Crystal, Symmetry, System, Theory, ²⁵Mg quadrupolar coupling constant CQ [MHz], Site spin magnetisation (Voronoi-cell integration) [electrons]
MgO, Fm-3m, "Fe on Mg's site, charge 0, spin 2, about C2h symmetry, nucleus: Mg with 6 O at 2.09 to 2.10 Å, 4.22 Å from the atom with the most spin, mean of 2 alike", DD-PBE0 on HSE06 geometries, -0.22, 0.003